1. bare Ni(111), ordered monolayer of the amine C18H39N (R-NH2 → RNH2*, R = octadecyl), 3.85 molecules per nm², 1 per cell: r²SCAN+rVV10 on rev-vdW-DF2 geometries (remark: this kind of calculation missed its lab check; such changes were mostly too negative) ΔΦ -2.73 eV
2. clean Re(0001) single-crystal surface, ordered monolayer of the carboxylic acid C11H5F17O2 (R-COOH → RCOO* + ½ H2, R = 1H,1H,2H,2H-perfluorodecyl), packing density 2.54 molecules/nm², 1 per supercell: r²SCAN+rVV10 on rev-vdW-DF2 geometries (remark: this kind of calculation missed its lab check; such changes were mostly too negative) ΔΦ 0.03 eV
3. bare (-111)-oriented monoclinic ZrO2 surface, ordered monolayer of the carboxylic acid C13H10O2 (R-COOH → RCOO* + H*, R = biphenyl-4-yl, H* on a surface anion), packing density 2.25 molecules/nm², 1 per supercell: optB88-vdW on rev-vdW-DF2 geometries (remark: this kind of calculation missed its lab check; such changes were mostly too negative) WF shift vs. uncoated substrate (flat-band vacuum-level step) -1.11 eV
4. bare Rh(111), ordered monolayer of the thiol C12H23F3S (R-SH → RS* + ½ H2, R = 12,12,12-trifluorododecyl), 4.02 molecules per nm², 1 per cell: optB88-vdW on rev-vdW-DF2 geometries (remark: this kind of calculation missed its lab check; such changes were mostly too negative; noisy by about 0.05 eV) ΔΦ -0.37 eV
5. bare tetragonal SrTiO3(001), TiO2-ended, ordered monolayer of the phosphonic acid C18H39O3P (R-PO(OH)2 → RPO3H* + H*, R = octadecyl, H* on a surface anion), packing density 4.95 molecules/nm², 3 per supercell: rev-vdW-DF2 (remark: this kind of calculation missed its lab check; such changes were mostly too negative) WF shift vs. uncoated substrate (flat-band vacuum-level step) -0.85 eV
6. clean (0001) facet of α-phase Al2O3, ordered monolayer of the carboxylic acid C13H26O2 (R-COOH → RCOO* + H*, R = dodecyl, H* on a surface anion), packing density 2.56 molecules/nm², 1 per supercell: optB88-vdW on rev-vdW-DF2 geometries (remark: this kind of calculation missed its lab check; such changes were mostly too negative) WF shift vs. uncoated substrate (flat-band vacuum-level step) -0.95 eV
7. 4H-SiC(0001), with one OH on each top Si atom, ordered monolayer of the aminosilane C15H35NOSi (O-H* + R-SiMe2(NMe2) → O-SiMe2R* + HNMe2, R = 11-hydroxyundecyl), 3.05 molecules per nm², 1 per cell: rev-vdW-DF2 (remark: this kind of calculation missed its lab check; on the hexagonally stacked one of this polytype's two terraces; such changes were mostly too negative; the uncoated slab has two close forms, which differ in work function) WF shift vs. uncoated substrate (flat-band vacuum-level step) -0.33 eV
8. bare Ta(110), ordered monolayer of the phosphonic acid C2H7O3P (R-PO(OH)2 → RPO3H* + ½ H2, R = ethyl), 3.72 molecules per nm², 2 per cell: BEEF-vdW on rev-vdW-DF2 geometries (remark: this kind of calculation missed its lab check; such changes were mostly too negative) ΔΦ -2.77 eV
9. pristine tetragonal W2N (001), isostructural with β-Mo2N, ordered monolayer of the amine C4H11N (R-NH2 → RNH2*, R = butyl), packing density 5.46 molecules/nm², 1 per supercell: optB88-vdW on rev-vdW-DF2 geometries (remark: this kind of calculation missed its lab check; such changes were mostly too negative; noisy by about 0.05 eV; its size may be too small, as electrons can leak through the layer) ΔΦ -2.54 eV
10. bare Ag(111), ordered monolayer of the carboxylic acid C11H5F17O2 (R-COOH → RCOO* + ½ H2, R = 1H,1H,2H,2H-perfluorodecyl), 3.47 molecules per nm², 1 per cell: rev-vdW-DF2 (remark: this kind of calculation missed its lab check; such changes were mostly too negative) ΔΦ 1.50 eV
11. bare RuO2(110), ordered monolayer of C6H6O (R-OH → RO* + H*, R = phenyl, H* on a surface anion), 2.55 molecules per nm², 1 per cell: rev-vdW-DF2 (remark: this kind of calculation missed its lab check; r2SCAN+rVV10's magnetism here may be an artefact; such changes were mostly too negative; without spin, though the layer may be magnetic) ΔΦ -0.79 eV
12. bare Pt(111), ordered monolayer of the amine C18H39N (R-NH2 → RNH2*, R = octadecyl), 5 molecules per nm², 1 per cell: rev-vdW-DF2 (remark: this kind of calculation missed its lab check; such changes were mostly too negative) ΔΦ -3.70 eV
13. pristine (10-10) surface of wurtzite ZnO, ordered monolayer of the alcohol C12H26O (R-OH → RO* + H*, R = dodecyl, H* on a surface anion), packing density 3.98 molecules/nm², 2 per supercell: r²SCAN+rVV10 on rev-vdW-DF2 geometries (remark: this kind of calculation missed its lab check; such changes were mostly too negative; protons moved, so the layer isn't quite the equation's product) WF shift vs. uncoated substrate (flat-band vacuum-level step) -0.95 eV
14. clean rutile TiO2(110), ordered monolayer of the sulfonic acid C18H38O3S (R-SO3H → RSO3* + H*, R = octadecyl, H* on a surface anion), packing density 5.23 molecules/nm², 2 per supercell: BEEF-vdW on rev-vdW-DF2 geometries (remark: this kind of calculation missed its lab check; sensitive to the slab's thickness; such changes were mostly too negative; not every molecule is bonded to the surface; protons moved, so the layer isn't quite the equation's product) WF shift vs. uncoated substrate (flat-band vacuum-level step) -0.91 eV
15. bare Al(111), ordered monolayer of the phosphonic acid C8H19O3P (R-PO(OH)2 → RPO3H* + ½ H2, R = octyl), 4.15 molecules per nm², 2 per cell: optB88-vdW on rev-vdW-DF2 geometries (remark: this kind of calculation missed its lab check; such changes were mostly too negative; noisy by about 0.05 eV; a thicker slab binds a little more weakly) ΔΦ -1.76 eV
16. Si(111), with one OH on each top Si atom, ordered monolayer of the silanetriol C8H20O3Si (O-H* + R-Si(OH)3 → O-Si(OH)2R* + H2O, R = octyl), packing density 3.91 molecules/nm², 2 per supercell: rev-vdW-DF2 (remark: this kind of calculation missed its lab check; such changes were mostly too negative; the silanes aren't cross-linked) WF shift vs. uncoated substrate (flat-band vacuum-level step) 0.56 eV
17. bare WC(0001), ending in W, ordered monolayer of the thiol C12H26S (R-SH → RS* + ½ H2, R = dodecyl), 5.47 molecules per nm², 2 per cell: BEEF-vdW on rev-vdW-DF2 geometries (remark: this kind of calculation missed its lab check; such changes were mostly too negative) ΔΦ -2.38 eV
18. unfunctionalized AlN(10-10), ordered monolayer of the thiol C12H23F3S (R-SH → RS* + H*, R = 12,12,12-trifluorododecyl, H* on a surface anion), packing density 3.24 molecules/nm², 1 per supercell: rev-vdW-DF2 (remark: this kind of calculation missed its lab check; such changes were mostly too negative) WF shift vs. uncoated substrate (flat-band vacuum-level step) -0.02 eV
19. bare CoSi2(111), ending in a Si-Co-Si trilayer, ordered monolayer of the thiol C8H18S (R-SH → RS* + ½ H2, R = octyl), 5.47 molecules per nm², 2 per cell: optB88-vdW on rev-vdW-DF2 geometries (remark: this kind of calculation missed its lab check; such changes were mostly too negative; noisy by about 0.05 eV) ΔΦ -2.35 eV
20. clean rutile SnO2(110), ordered monolayer of the thiol C6HF5S (R-SH → RS* + H*, R = pentafluorophenyl, H* on a surface anion), packing density 1.86 molecules/nm², 2 per supercell: BEEF-vdW on rev-vdW-DF2 geometries (remark: this kind of calculation missed its lab check; sensitive to the slab's thickness; such changes were mostly too negative) WF shift vs. uncoated substrate (flat-band vacuum-level step) -0.61 eV
21. clean Pd(111) single-crystal surface, ordered monolayer of the amine C12H27N (R-NH2 → RNH2*, R = dodecyl), packing density 5.09 molecules/nm², 1 per supercell: r²SCAN+rVV10 on rev-vdW-DF2 geometries (remark: this kind of calculation missed its lab check; r2SCAN+rVV10's magnetism here may be an artefact; such changes were mostly too negative) ΔΦ -3.24 eV
22. bare Ga2O3(010) in its β phase, ordered monolayer of the carboxylic acid C7H6O2 (R-COOH → RCOO* + H*, R = phenyl, H* on a surface anion), packing density 2.91 molecules/nm², 2 per supercell: rev-vdW-DF2 (remark: this kind of calculation missed its lab check; such changes were mostly too negative) WF shift vs. uncoated substrate (flat-band vacuum-level step) -2.23 eV
23. clean Co(0001) single-crystal surface, ordered monolayer of the phosphonic acid C12H11O3P (R-PO(OH)2 → RPO3H* + ½ H2, R = biphenyl-4-yl), packing density 3.17 molecules/nm², 1 per supercell: optB88-vdW on rev-vdW-DF2 geometries (remark: this kind of calculation missed its lab check; such changes were mostly too negative; noisy by about 0.05 eV) ΔΦ -1.54 eV
24. bare GaN(10-10), ordered monolayer of the carboxylic acid C11H5F17O2 (R-COOH → RCOO* + H*, R = 1H,1H,2H,2H-perfluorodecyl, H* on a surface anion), 3.04 molecules per nm², 1 per cell: rev-vdW-DF2 (remark: this kind of calculation missed its lab check; such changes were mostly too negative) WF shift vs. uncoated substrate (flat-band vacuum-level step) 0.10 eV
25. unfunctionalized RuAl(110), ordered monolayer of the thiol C11H22S (R-SH → RS* + ½ H2, R = undec-10-enyl), packing density 3.99 molecules/nm², 1 per supercell: optB88-vdW on rev-vdW-DF2 geometries (remark: this kind of calculation missed its lab check; r2SCAN+rVV10's magnetism here may be an artefact; such changes were mostly too negative; noisy by about 0.05 eV) ΔΦ -0.91 eV